DFT results

| formula | system | functional | remark | energy change on adsorption of the intact molecule (negative if bound) [eV] |
|---|---|---|---|---|
| methylated amorphous SiO2 (a model of SiOCH), with 2.8 Si-CH3 and 1.4 OH per nm², carrying the product of C-H* + RuO4 → C-(RuO4·H)* | H2 adsorbed, 1.45 nm² cell | ωB97M-V//r2SCAN+rVV10 | not checked against measurements; one patch of a glass that a learned potential made; the slab may have a lower form | -0.08 |